GGA-PBEsol predicts that Zn₂MgO₃ [P3m1] ([112̄0] axis strained uniaxially by +1.2%) has a cell volume per atom of 11.9 Å³ per atom.
r2SCAN+D3(BJ) predicts that Pt₂HfSe₄Te₂ [Cm] has a cell volume per atom of 24.4 Å³ per atom.
HSE12 predicts that BaBiN3 [Pm-3m] has a cell volume per atom of 16.3 Å³ per atom.
GGA-PBEsol predicts that HfZrGa2 [C2] has a cell volume per atom of 18.4 Å³ per atom.